C4 Hf2 Nb1 W1 (space group C2/m, monoclinic) by MACE-MPA-0 (machine-learned potential) => arithmetic mean of the Voigt and Reuss shear moduli 195.5 GPa, VRH Young's modulus 489.2 GPa, Voigt-Reuss-Hill Poisson ratio ν_VRH 0.251, polycrystalline P-wave velocity 6.928 km/s, transverse acoustic velocity v_T in polycrystalline form 3.995 km/s, Debye temperature (elastic) 584.2 K
Al1 Ni5 Pt6 (space group C2/m, monoclinic) by PET-OMat-S (machine-learned potential) => arithmetic mean of the Voigt and Reuss shear moduli 79.68 GPa, VRH Young's modulus 212.2 GPa, Voigt-Reuss-Hill Poisson ratio ν_VRH 0.332, polycrystalline P-wave velocity 4.547 km/s, transverse acoustic velocity v_T in polycrystalline form 2.281 km/s, Debye temperature (elastic) 320.1 K
Ga1 Sb2 Ti3 Zr3 (space group P-62m, hexagonal) by SevenNet-0 (machine-learned potential) => arithmetic mean of the Voigt and Reuss shear moduli 23.77 GPa, VRH Young's modulus 66.39 GPa, C11 143.0 GPa, C12 87.08 GPa, C13 95.88 GPa, C33 121.5 GPa
Ag2 Cd1 S2 Se2 Sn1 (space group Fmm2, orthorhombic) by LDA => arithmetic mean of the Voigt and Reuss shear moduli 15.79 GPa, VRH Young's modulus 43.69 GPa, Voigt-Reuss-Hill Poisson ratio ν_VRH 0.383